* ZnGaInO4 (#10), Se dopant on an O site (SeO), with its cations ordered, on the O site with 1 Ga + 3 In neighbours at a mean 2.15 Å, net spin 1 μB at charge +3 and 0 μB at charge +2, in a metastable form at charge +2: r2SCAN + one-dimensional multiphonon theory with HSE06 coupling (remark: it has rearranged away from the named sites; one charge is never the lowest (negative U); an unsure charge correction; one vibration describes it poorly; one charge would lose its carrier to a band; from an extrapolated curve; other routes probably dominate; such values missed their lab check badly, and real capture can be far faster) electron-capture cross section of the +3 charge state at 300 K, direct multiphonon process 4.3e-15 cm²
* monoclinic HfO2 (#14), O self-interstitial (O_{i}), net spin 0 μB at charge +2 and 1 μB at charge +1: r2SCAN + one-dimensional multiphonon theory with HSE06 coupling (remark: one charge would lose its carrier to a band; from an extrapolated curve; other routes probably dominate; such values missed their lab check badly, and real capture can be far faster) electron-capture cross section of the +2 charge state at 300 K, direct multiphonon process 4.7e-15 cm²
* hexagonal La2O3 (P-3m1), Mn on La's site, net spin 1 μB at charge +3 and 2 μB at charge +2: HISS + one-dimensional multiphonon theory with HSE06 coupling (remark: the spin is unsure; may be a broken-symmetry spin state; the host also self-traps holes; such values missed their lab check badly, and real capture can be far faster) direct multiphonon hole capture cross-section at 300 K, charge state +2 2.4e-18 cm²
* 4H-SiC, P-H pair (P_{Si}–H_{i}), on the hexagonal site of Si, net spin 1 μB at charge +1 and 0 μB at charge 0, in a metastable form at charge 0: DD-r2SCAN + one-dimensional multiphonon theory with HSE06 coupling (remark: one charge is never the lowest (negative U); other routes probably dominate; such values missed their lab check badly, and real capture can be far faster) direct multiphonon hole capture cross-section at 300 K, charge state 0 1.4e-21 cm²
* β-Si3N4, Fe at an interstitial site (Fe_{i}), net spin 2 μB at charge -2 and 1 μB at charge -3: HISS + one-dimensional multiphonon theory with HSE06 coupling (remark: the same atoms are lower as another defect; may be a broken-symmetry spin state; the carrier changes its orbital on the way; the repulsion is overstated; such values missed their lab check badly, and real capture can be far faster) electron-capture cross section of the -2 charge state at 300 K, direct multiphonon process 5.5e-22 cm²
* α-Al2O3 (R-3c), interstitial Ru, net spin 2 μB at charge +4 and 1 μB at charge +3: r2SCAN + one-dimensional multiphonon theory with HSE06 coupling (remark: the same atoms are lower as another defect; it has rearranged away from the named sites; an unsure charge correction; the repulsion is overstated; such values missed their lab check badly, and real capture can be far faster) direct multiphonon hole capture cross-section at 300 K, charge state +3 3.8e-23 cm²
* HfZrO4 (Pc), Ga on Hf's site, net spin 0 μB at charge -1 and 1 μB at charge -2: r2SCAN + one-dimensional multiphonon theory with HSE06 coupling (remark: one charge is never the lowest (negative U); one charge would lose its carrier to a band; from an extrapolated curve; such values missed their lab check badly, and real capture can be far faster) electron-capture cross section of the -1 charge state at 300 K, direct multiphonon process 9.2e-23 cm²
* diamond-cubic Ge (Fd-3m), N on Ge's site next to a vacancy of Ge, net spin 1 μB at charge -2 and 0 μB at charge -3: HSE06 + one-dimensional multiphonon theory (remark: depends on the cell's size; such values missed their lab check badly, and real capture can be far faster) electron-capture cross section of the -2 charge state at 300 K, direct multiphonon process 1.3e-16 cm², electron-capture cross section of the -2 charge state at 150 K, direct multiphonon process 6.1e-17 cm², electron-capture cross section of the -2 charge state at 450 K, direct multiphonon process 1.6e-16 cm², electron capture coefficient Cn at 300 K by direct multiphonon capture, initial charge state -2 3.3e-09 cm³/s, local Arrhenius activation energy of the electron-capture cross-section σn at about 300 K, trap charge -2 before capture 0.02 eV